Task: estimate the PET-OMat-S (machine-learned potential) result for Ta2CrSi2C5 (P3m1).
Answer: elastic constant C44 36.65 GPa, Poisson's ratio (Hill average) 0.336, longitudinal speed of sound in a polycrystal 6.212 km/s, transverse speed of sound in a polycrystal 3.084 km/s and elastic Debye temperature 447.7 K

Task: estimate the PET-OMat-S (machine-learned potential) result for Al1 Ga1 Te2 (P4/nmm) (-0.5% isotropic strain within the (001) plane).
Answer: volume 25.5 Å³/atom

Task: estimate the DFT (r2SCAN) result for Ag1 Cd3 Sc8 (C2/m).
Answer: shortest distance from Sc to its first shell of neighbours 3.035 Å and longest distance from Sc to its first shell of neighbours 3.331 Å

Task: estimate the r2SCAN-L result for Mg1 Pd2 Zr1 (I4mm) (remark: doubtful: it includes the strain energy of another functional's geometry).
Answer: energy relative to the P4/mmm order 3.183 meV/atom

Q: What does PET-OMAD-S (machine-learned potential) give for WNbS4 (P-6m2) (remark: doubtful: it includes the strain energy of another functional's geometry)?
A: The formation energy is -1.00 eV/atom.

Task: estimate the DFT (PBEsol) result for NaBaVF6 (P312).
Answer: bulk modulus 51 GPa

Q: What does DFT (r2SCAN) give for Ru4Cu (I4/m) (+1.8% shear strain between [100] and [001])?
A: The density of states within about 0.2 eV of the Fermi level is 1.212 states/eV per atom, the energy relative to the unstrained cell is 2.303 meV/atom and the shear stress is 3.061 GPa.

Task: estimate the MACE-MPA-0 (machine-learned potential) result for Pd4 Pt1 Ru1 Si3 (Amm2).
Answer: lowest optical phonon at the zone centre (negative if imaginary) 52.30 cm⁻¹